First-principles data

According to r2SCAN molecular dynamics, the nitrogen recoil atom in boron nitride (No. 216) (4-fold coordinated by B, 184 atoms in the cell, 0 K, knock-on direction ≈3° from [100] and 52° from an outward bond vector, N atom 3.6 Å ahead and 0.2 Å off that line) has a maximum displacement of the primary knock-on atom after a recoil of 11.9 eV of 0.95 Å, a maximum displacement of the primary knock-on atom after a recoil of 17.2 eV of 1.24 Å, a maximum displacement of the primary knock-on atom after a recoil of 20.6 eV of 1.48 Å, a maximum displacement of the primary knock-on atom after a recoil of 24.8 eV of 1.88 Å, a maximum displacement of the primary knock-on atom after a recoil of 27.1 eV of 2.10 Å and a maximum displacement of the primary knock-on atom after a recoil of 29.7 eV of 3.25 Å.

At the r2SCAN molecular dynamics level, a recoiling P atom in GaP (F-43m) (bonded to 4 Ga, 144-atom cell at 0 K, kicked along [0.75 0.4 1], 54° from pointing at a bonded neighbour, on a line that passes 1.3 Å from the P atom 3.6 Å ahead) shows a maximum displacement of the primary knock-on atom after a recoil of 6.91 eV of 2.00 Å, a maximum displacement of the primary knock-on atom after a recoil of 8.29 eV of 2.23 Å, a maximum displacement of the primary knock-on atom after a recoil of 9.95 eV of 2.55 Å, a maximum displacement of the primary knock-on atom after a recoil of 11.9 eV of 3.60 Å, a maximum displacement of the primary knock-on atom after a recoil of 13.1 eV of 4.07 Å and a maximum displacement of the primary knock-on atom after a recoil of 14.3 eV of 4.54 Å.